Computed values

Calculations on N on O's site in HfO2 (Pca21) (charge 0, spin 1/2, on the O site with 3 Hf at a mean 2.10 Å, about C1 symmetry, nucleus: O with 4 Hf at 2.12 to 2.26 Å, 2.8 Å from the atom with the most spin) with hybrid DFT (HSE06) (remark: the electron may be partly the host's own) yield an isotropic part of the ¹⁷O hyperfine tensor of -8.68 MHz, an axial component of the ¹⁷O hyperfine tensor, (A∥ − A_iso)/2 of -4.10 MHz, a C_Q(¹⁷O) of -1.13 MHz, a η of 0.67, a ∫(ρ↑ − ρ↓) dV over the atom's Voronoi cell of 0.024 electrons and a s-orbital spin population in the atom's PAW sphere of 0.001 electrons.